Simulation summary

- Zn3Pb3Se5Te [P3m1, #156]: GGA-PBEsol (remark: doubtful) orientationally averaged electronic relative permittivity εr,∞ 9.725, isotropically averaged refractive index n(λ → ∞) 3.119
- Mg2IrCu3 [R-3m]: mBEEF heat of formation -0.3 eV atom⁻¹
- Pt3IrSi2 [Cm]: PET-OMat-S (machine-learned potential) polycrystalline shear modulus in the Voigt-Reuss-Hill approximation 78.99 GPa, Young's modulus E in the Hill approximation 211.5 GPa, isotropic Poisson ratio (VRH) 0.339, aggregate compressional wave velocity VP 4.661 km s⁻¹, transverse wave speed cT in a polycrystalline solid 2.300 km s⁻¹, ΘD (elastic) 308.7 K
- Mg4IrNiIn2 [P-6m2, #187]: GGA-PBEsol V/N 19 Å³/atom
- Mg2Cd2STe3 [Cm, #8], P = 0.5 GPa: r²SCAN maximum distance from Mg to its first-shell neighbors 2.843 Å, relative volume variation -1.133 %
- MoPt [P4/mmm, #123]: GGA-PBEsol DOS near EF (about ±0.2 eV) 0.869 states/eV per atom, avg. Fermi velocity vF 4.516 10⁵ m/s, direction-averaged ωp 6.785 eV, free-carrier plasma energy in the ab plane 7.158 eV, Drude plasma frequency for light polarized along c 5.972 eV, mean ρ0 × λ over crystal directions 6.525 10⁻¹⁶ Ω m²
- BaPdO3 [C2/m, #12]: r²SCAN+D3(BJ)-ATM (remark: doubtful) harmonic average of the effective mass of holes over crystal directions 2.412 m0
- In2BiSbS6 [Pmn21, #31], +1.5% (100) biaxial strain, out-of-plane dimension fixed: HSE minimum optical phonon frequency ω_min at the Γ point (imaginary modes negative) 18.31 cm-1
- La2PSe [P4/mmm], on the lattice of La2AsSe: HSE DOS near EF (about ±0.2 eV) 0.298 states/eV per atom, avg. Fermi velocity vF 8.285 10⁵ m/s
- LuCo2Ge2 [I4/mmm, #139]: PBEsol+SOC DOS near EF (about ±0.2 eV) 0.600 states/eV per atom
- Ba2HgCu [R3m]: r²SCAN heat of formation -0.3 eV atom⁻¹
- LaCuO2 [P63/mmc, #194]: HSE calculated bandgap 4.0 eV
- Au3NbSe2Te2 [Cmm2, #35]: r²SCAN (remark: doubtful: two programs disagree under PBEsol) V/N 29 Å³/atom
- Ta5Ru [C2/m], +1.5% uniaxial strain along [010]: PET-OMat-S (machine-learned potential) minimum optical phonon frequency ω_min at the Γ point (imaginary modes negative) 111.5 cm-1
- CuGe2Sb2As [Cm, #8]: LDA (remark: doubtful: it includes the strain energy of another functional's geometry) alloy formation enthalpy from the Imm2 parent compounds CuGe2As3 and CuGe2Sb3 -4.265 meV per atom
- MgZnY4Sc2N2 [I4/mmm]: SevenNet-l3i5 (machine-learned potential) V/N 21 Å³/atom